{"compound": "rhombohedral Zr2CN", "space_group": "R-3m, rhombohedral", "system": "uniaxial strain ε = -1.5% along [11-20]", "method": "DFT (PBEsol)", "volume [Å³/atom]": 12.2}
{"compound": "tetragonal Ti4Rh5Ni", "space_group": "P4/mmm, tetragonal", "method": "MACE-MPA-0 (machine-learned potential)", "elastic constant C11 [GPa]": 164.1, "elastic constant C12 [GPa]": 193.6, "elastic constant C13 [GPa]": 134.9, "elastic constant C33 [GPa]": 255.8, "elastic constant C44 [GPa]": 50.70}